DFT results

crystal	symmetry	theory	result
ZrPd4Al3	No. 166	PET-OMat-S (machine-learned potential)	shear modulus (Hill average) 40.36 GPa; Young's modulus (Hill average) 110.3 GPa; elastic constant C11 218.6 GPa; elastic constant C12 105.4 GPa; elastic constant C13 118.8 GPa; elastic constant C33 146.1 GPa
Nb8Pd	No. 69	PET-OMAD-S (machine-learned potential)	shear modulus (Hill average) 43.34 GPa; Young's modulus (Hill average) 119.4 GPa; Poisson's ratio (Hill average) 0.377; longitudinal speed of sound in a polycrystal 4.914 km/s; transverse speed of sound in a polycrystal 2.182 km/s; elastic Debye temperature 283.9 K
Ga6Al2P4Sb3As	No. 8	PET-OMat-S (machine-learned potential)	shear modulus (Hill average) 36.39 GPa; Young's modulus (Hill average) 90.62 GPa; highest zone-centre vibration of the computed cell 378.7 cm⁻¹; energy of mixing from Ga3AlP2Sb2 and Ga3AlP2As2 in the Pm structure 6.152 meV/atom; Poisson's ratio (Hill average) 0.245; Vickers hardness (empirical estimate) 5.494 GPa
Nb6Mo5Co	No. 71	PET-OMat-S (machine-learned potential)	shear modulus (Hill average) 68.56 GPa; Young's modulus (Hill average) 185.1 GPa; Poisson's ratio (Hill average) 0.350; longitudinal speed of sound in a polycrystal 5.691 km/s; transverse speed of sound in a polycrystal 2.736 km/s; elastic Debye temperature 359.3 K
Ti3Ir2In3	No. 189	PET-MAD-S 1.6 (machine-learned potential)	shear modulus (Hill average) 63.48 GPa; Young's modulus (Hill average) 165.2 GPa; elastic constant C11 218.9 GPa; elastic constant C12 113.0 GPa; elastic constant C13 86.93 GPa; elastic constant C33 238.3 GPa
SrCa2Ni9	No. 166	SevenNet-l3i5 (machine-learned potential)	shear modulus (Hill average) 45.09 GPa; Young's modulus (Hill average) 117.9 GPa; elastic constant C11 154.2 GPa; elastic constant C12 73.06 GPa; elastic constant C13 70.50 GPa; elastic constant C33 183.6 GPa
Zn4CdS4Se	No. 82	SevenNet-0+D3(BJ) (machine-learned potential)	shear modulus (Hill average) 24.60 GPa; Young's modulus (Hill average) 66.08 GPa; elastic constant C11 96.97 GPa; elastic constant C12 53.17 GPa; elastic constant C13 60.50 GPa; elastic constant C33 89.64 GPa
RbNaPb2As2	No. 8	PET-MAD-S 1.6 (machine-learned potential)	shear modulus (Hill average) 14.20 GPa; Young's modulus (Hill average) 35.47 GPa; Poisson's ratio (Hill average) 0.249; longitudinal speed of sound in a polycrystal 2.693 km/s; transverse speed of sound in a polycrystal 1.556 km/s; elastic Debye temperature 162.4 K
Sc3PdO	No. 63	SevenNet-l3i5 (machine-learned potential)	shear modulus (Hill average) 34.55 GPa; Young's modulus (Hill average) 94.54 GPa; Poisson's ratio (Hill average) 0.368; longitudinal speed of sound in a polycrystal 5.747 km/s; transverse speed of sound in a polycrystal 2.626 km/s; elastic Debye temperature 342.3 K
Pd3NiS4	No. 84	MACE-MPA-0 (machine-learned potential)	shear modulus (Hill average) 29.87 GPa; Young's modulus (Hill average) 82.24 GPa; elastic constant C11 147.8 GPa; elastic constant C12 82.70 GPa; elastic constant C13 88.67 GPa; elastic constant C33 194.5 GPa
Zr6AlGa2N3	No. 12	PET-OMat-S (machine-learned potential)	shear modulus (Hill average) 63.78 GPa; Young's modulus (Hill average) 163.8 GPa; highest zone-centre vibration of the computed cell 503.4 cm⁻¹; energy of mixing from Zr2GaN and Zr2AlN in the R-3m structure 4.659 meV/atom; Poisson's ratio (Hill average) 0.284; longitudinal speed of sound in a polycrystal 5.749 km/s
Cs3RbSr4Sb4	No. 107	PET-OMAD-S (machine-learned potential)	shear modulus (Hill average) 6.43 GPa; Young's modulus (Hill average) 16.99 GPa; highest zone-centre vibration of the computed cell 148.2 cm⁻¹; energy of mixing from RbSrSb and CsSrSb in the P4/nmm structure 0.546 meV/atom; Poisson's ratio (Hill average) 0.321; longitudinal speed of sound in a polycrystal 2.469 km/s
Ga4PBiSb2	No. 111	PET-OMat-S (machine-learned potential)	shear modulus (Hill average) 28.24 GPa; Young's modulus (Hill average) 70.32 GPa; highest zone-centre vibration of the computed cell 281.9 cm⁻¹; energy of mixing from Ga4PBi3 and Ga4PSb3 in the P-43m structure 4.769 meV/atom; Poisson's ratio (Hill average) 0.245; longitudinal speed of sound in a polycrystal 3.873 km/s
Hf4Ti3C3N4	No. 160	PET-OMat-S (machine-learned potential)	shear modulus (Hill average) 164.5 GPa; Young's modulus (Hill average) 403.2 GPa; elastic constant C11 462.8 GPa; elastic constant C12 133.6 GPa; elastic constant C13 140.2 GPa; elastic constant C33 446.4 GPa
CsKO8BrCl	R3m	SevenNet-l3i5 (machine-learned potential)	shear modulus (Hill average) 2.76 GPa; Young's modulus (Hill average) 7.71 GPa; highest zone-centre vibration of the computed cell 1035 cm⁻¹; energy of mixing from CsKO8Cl2 and CsKO8Br2 in the R-3m structure 1.863 meV/atom; Poisson's ratio (Hill average) 0.394; longitudinal speed of sound in a polycrystal 2.314 km/s
Bi2Sb2S3Te3	No. 6	PET-OMAD-S+D3(BJ) (machine-learned potential)	shear modulus (Hill average) 19.95 GPa; Young's modulus (Hill average) 50.96 GPa; Poisson's ratio (Hill average) 0.277